Crystal & Symmetry & Case & Theory & Remark & ⁷³Ge Fermi contact hyperfine interaction [MHz] & ⁷³Ge anisotropic hf coupling A$_{aniso}$ (A∥ = A$_{iso}$ + 2A_aniso) [MHz] \\
\hline
diamond-cubic Ge & - & complex formed by a Ge vacancy and an interstitial F atom (Vac$_{\mathrm{Ge}}$–F$_{\mathrm{i}}$), at the measured lattice, charge -1, spin 1, about Cs symmetry, nucleus: Ge with 3 Ge at 2.45 to 2.50 Å and 1 F at 2.74 Å, with the most spin, mean of 2 alike & PBEsol on HSE06 geometries & the ground state is unsure; probably depends on the cell's size; not a gapped ground state in this method; the isotropic part lacks core polarization & -82.7 & -4.78 \\
rutile GeO$_2$ & - & complex formed by Al at the Ge position and an O vacancy defect (Al$_{\mathrm{Ge}}$–Vac$_{\mathrm{O}}$), charge 0, spin 1/2, about C2v symmetry, nucleus: Ge with 6 O at 1.87 to 1.91 Å, 3.42 Å from the atom with the most spin, mean of 4 alike & r2SCAN on HSE06 geometries & this charge is never the stable one; the isotropic part lacks core polarization & -14.2 & -0.29 \\
wurtzite AlN & P63mc & Ge on Al's site next to Ge on Al's site, charge -1, spin 1/2, about Cs symmetry, nucleus: Ge with 3 N at 2.02 to 2.04 Å, part of the defect, 2.81 Å from the atom with the most spin & r2SCAN on HSE06 geometries & this charge is never the stable one; the isotropic part lacks core polarization & -92.4 & -4.69 \\